Computed values

Compound; Space group; System; Method; DOS near EF (about ±0.2 eV) [states/eV per atom]; E(ε) − E(0) [meV atom⁻¹]; Mean in-plane stress (negative in compression) [GPa]
TaTi2Se6; C2/m; -2.4% biaxial strain in the (001) plane; rVV10; 0.466; 5.482; -1.518